Computed values

short-circuited W(110)/Pca2_1-Hf0.5Zr0.5O2(001)/W(110) heterostructure, 8 cation layers thick, ordered alloy, bcc W strained to match the film, abrupt interfaces, single domain, polarization relative to cubic fluorite, 1/2 extra O per outermost cation at the top interface, P pointing away from that interface | PBEsol with a finer k-mesh on r²SCAN+rVV10 geometries (remark: not checked against measurements; includes any change in the interface's reconstruction) | energy change from the stoichiometric interface (relative to O2 at 0 K, uncorrected): -3.92 eV per O added